We ran r2SCAN+rVV10 on a single W adatom on the Cu(111) surface alloy with 25 at.% Al in the outermost layer (remark: functionals disagree on its spin; the added element's arrangement is assumed) and found that its d_min(adatom–Cu) at the saddle point of the lowest-energy hopping path is 2.39 Å, its perpendicular height at the transition state for the most favourable hop, referenced to the clean surface's highest atom is 1.83 Å, its Bader charge at the saddle point of the lowest-barrier hop is -0.17 e and its abs(μ_spin) on the adatom (Hirshfeld, easiest-hop saddle) is 3.47 μ_B.